Computed values

Q: What does r2SCAN give for Cr2MnFeN (P4/mmm)?
A: The permittivity at 633 nm (ε1) is 7.0 and the permittivity at 633 nm (ε2) is 21.

Task: estimate the r2SCAN result for LaNi3Al9 (R32).
Answer: permittivity at 633 nm (ε1) 15 and permittivity at 633 nm (ε2) 25

Q: What does r2SCAN give for CaAgGe2 (Pnma)?
A: The permittivity at 633 nm (ε1) is 7.7 and the permittivity at 633 nm (ε2) is 15.

Q: What does r2SCAN give for HfRhPdSn (F-43m)?
A: The permittivity at 633 nm (ε1) is 8.9 and the permittivity at 633 nm (ε2) is 11.